Computed values

amorphous InGaZnO4, In atom (bonded to 5 O; to 6 O without the defect; 2.45 Å from the defect) at an O vacancy holding one H (charge +1; as H on metal; the missing O was bonded to 1 In, 1 Ga and 2 Zn; nearest metals Ga at 1.9 Å, Zn at 2.3 Å, Zn at 2.4 Å, In at 2.5 Å and Zn at 3.2 Å) / r2SCAN (remark: not checked against measurements; a learned potential made the glass; without the cell's charged background, about 0.2 eV higher per unit of positive charge; with the core hole its sign may differ) / initial-state ΔBE(In 1s) vs. the In mean in the defect-free film 0.13 eV / initial-state indium 1s core-electron binding energy minus that of the same atom without the defect 0.19 eV
dissociative electron attachment to gas-phase RuH2Cl2 yielding RuHCl2⁻ + H / B2GP-PLYP-D3(BJ)//ωB97X-D3(BJ) (remark: not checked against measurements) / thermochemical threshold Eth(0 K) -0.10 eV
quartz (SiO2) in P3221, trigonal, vacant Si site, total spin moment of 1 μB in the -3 charge state and 0 μB in the -4 charge state, with a metastable structure in the -4 charge state / r2SCAN (remark: an unsure charge correction; such energies were too low in their lab check) / vertical emission energy for radiative capture of an electron by the defect in charge state -3 0.27 eV / vertical photoionization energy for electron emission from charge state -4 2.76 eV / vertical emission energy for radiative capture of a hole by the defect in charge state -4 3.85 eV / E_opt (vertical), hole photoionization to the valence band from charge -3 6.33 eV
polar orthorhombic (Pca21) HfO2 with Cr on 18.8% of the cation sites and compensating vacancies on 4.69% of the O sites, mechanically free, single Hf26Cr6O61 SQS, monodomain, long axis as 1, polarization as 3, sign of P taken from the fluorite reference / r2SCAN+rVV10 (remark: not checked against measurements) / elastic modulus C44 85 GPa / elastic modulus C55 51 GPa / elastic modulus C66 85 GPa
the reaction Ni(iPr-amd)2(g) + SiH3N(CH3)2(g) → NiSi(s) + 2 CH3CH(CH3)NCHCH3(g) + 2/3 CH2CCH2(g) + CH3NCH2(g) + 2 CH3CN(g) + 11/3 H2(g), iPr-amd: N,N'-diisopropylacetamidinate / ωB97M(2) with measured sublimation enthalpies and rev-vdW-DF2's formation energy of the solid (remark: the same calculation in ωB97M-V missed its lab check) / ΔH_rxn(298 K) 3.66 eV
Langmuir–Hinshelwood step MoF6* + B* → MoF5* + BF* on the (110) surface of Mo precovered with 23.2 B per nm², 1.12 nm² of surface per periodic cell / RPBE//rev-vdW-DF2 (remark: a ligand has nearly left the adsorbed molecule; only an estimate, as no saddle converged; the top lies below the separated reactants or products) / reverse activation energy relative to the separately adsorbed products 1.08 eV
tetragonal (P42/nmc) phase of ZrO2 doped with Y on 6.25% of cation sites, with 1.56% of the O sites vacant for charge compensation, in-plane cell vectors of the polar phase's (111) plane scaled by +3% biaxial strain, own orientation of lowest energy, one special quasi-random Zr30Y2O63 cell / r2SCAN (remark: the same calculation in r2SCAN+rVV10 missed its lab check; the tetragonal cell is distorted, and is tetragonal only on average) / energy difference with respect to the film in the monoclinic phase 18.1 meV per formula unit
Au in Fm-3m, slip by 1/6[11-2] on (111), under 3% tensile strain along the plane's normal, counting the work against that constant stress / r2SCAN / magnitude of the slip vector 1.684 Å